Calculated properties

compound; symmetry; case; functional; remark; result
Ca3Ir4Ge4; I-43m; r2SCAN structure; DFT-PBEsol; -; vF (Fermi-surface average) 2.70 ×10⁵ m/s
TiN(111), with a full layer of O in the places of the next N, and H on one O in three versus methylated amorphous SiO2 (a model of SiOCH), with 2.8 Si-CH3 and 1.4 OH per nm²; -; "initial uptake of bis(ethylcyclopentadienyl)ruthenium after the inhibitor acetic acid (100 Pa; a layer with a one-molecule gap in each cell wherever it stays, which leaves SiOCH with none), precursor partial pressure 10 Pa"; transition-state theory on rev-vdW-DF2//r²SCAN+rVV10 (no better than guessing on published processes); "this method missed its lab check on sticking probabilities; first steps on ideal surfaces, not a film's selectivity; one patch of a glass that a learned potential made; the limits are for a further step that takes 1 s or no time; the slab may have a lower form; this approach missed its lab check on selectivity; uptake on SiOCH may be too high; uptake on oxidised TiN is rough"; "lower limit of the base-10 logarithm of the rate of uptake on oxidised TiN relative to that on SiOCH at 150 °C 1.0; upper limit of the base-10 logarithm of the uptake rate on oxidised TiN relative to SiOCH at 150 °C 4"